Computed values

TiNb6V [Cmmm]
functional: r2SCAN
magnetization M: 0.05 μ_B/atom

tetragonal CaZrBi [I4/mmm, no. 139]
functional: r²SCAN+rVV10
magnetization M: 0.00 μ_B/atom

monoclinic Ni2Se3O8 [C2/c, no. 15]
functional: r²SCAN+U
magnetization M: 0.00 μ_B/atom

monoclinic Ag3TcBr7 [Cm, no. 8]
functional: r²SCAN+rVV10
magnetization M: 0.00 μ_B/atom

monoclinic Na3PuBr7 [Cm, no. 8]
functional: r²SCAN+rVV10
magnetization M: 0.36 μ_B/atom

tetragonal BiFe(AsO4)2 [I-4m2, no. 119]
functional: r²SCAN+U
magnetization M: 0.00 μ_B/atom

rhombohedral CsPb2PuO6 [R3, no. 146]
functional: r2SCAN
magnetization M: 0.00 μ_B/atom

tetragonal ScCoPt2 [P4/mmm, no. 123]
functional: r2SCAN
magnetization M: 0.00 μ_B/atom

AcNpN2F [P4/nmm]
functional: r2SCAN
magnetization M: 0.58 μ_B/atom

BaAgF5 [C2/c]
functional: r2SCAN
magnetization M: 0.00 μ_B/atom

orthorhombic V3Mn4Ga [Pmmm, no. 47]
functional: r2SCAN
magnetization M: 0.53 μ_B/atom

monoclinic Na3CePu2Se6 [C2/m, no. 12]
functional: r²SCAN+rVV10
magnetization M: 0.00 μ_B/atom

rhombohedral Rb2NpW3O12 [R-3m, no. 166]
functional: r²SCAN+U
magnetization M: 0.00 μ_B/atom

LiEuAsS3 [P21/c]
functional: r2SCAN
magnetization M: 1.17 μ_B/atom

tetragonal Mn2Fe [I4/mmm, no. 139]
functional: r2SCAN
magnetization M: 0.00 μ_B/atom

triclinic AgCo2F12 [P-1, no. 2]
functional: r²SCAN+U+rVV10
magnetization M: 0.60 μ_B/atom

monoclinic RbSrFeBr5 [C2/c, no. 15]
functional: r²SCAN+U+rVV10
magnetization M: 0.00 μ_B/atom

monoclinic CePa2Pu3N6 [C2/m, no. 12]
functional: r2SCAN
magnetization M: 1.28 μ_B/atom

monoclinic Cs2RbNpCl6 [P21/c, no. 14]
functional: r²SCAN+rVV10
magnetization M: 0.40 μ_B/atom

triclinic Cu2V3(P5TeO20)(PO4) [P1, no. 1]
functional: r²SCAN+U
magnetization M: 0.08 μ_B/atom

tetragonal NiCu [P4/nmm, no. 129]
functional: r2SCAN
magnetization M: 0.31 μ_B/atom

Sc6CuSe2 [P-62m]
functional: r2SCAN
magnetization M: 0.07 μ_B/atom

monoclinic Na3Cr2VO6 [C2/m, no. 12]
functional: r²SCAN+U
magnetization M: 0.33 μ_B/atom

rhombohedral Sr3GdRhO6 [R-3c, no. 167]
functional: r2SCAN
magnetization M: 0.64 μ_B/atom

orthorhombic CsNpSF2 [Cmcm, no. 63]
functional: r2SCAN
magnetization M: 0.80 μ_B/atom

Mn3WO6 [R3]
functional: r²SCAN+U
magnetization M: 0.50 μ_B/atom

monoclinic Cu(SO4)2 [C2/m, no. 12]
functional: r²SCAN+rVV10
magnetization M: 0.00 μ_B/atom

CsVSeS2 [P-1]
functional: r²SCAN+rVV10
magnetization M: 0.00 μ_B/atom

monoclinic Ba5V5O14 [C2, no. 5]
functional: r²SCAN+U
magnetization M: 0.29 μ_B/atom

tetragonal YHf2Co2 [I4/mmm, no. 139]
functional: r2SCAN
magnetization M: 0.00 μ_B/atom

tetragonal CeScO2Se [P4mm, no. 99]
functional: r2SCAN
magnetization M: 0.00 μ_B/atom

monoclinic K2PuSnTe4 [P2/m, no. 10]
functional: r²SCAN+rVV10
magnetization M: 0.00 μ_B/atom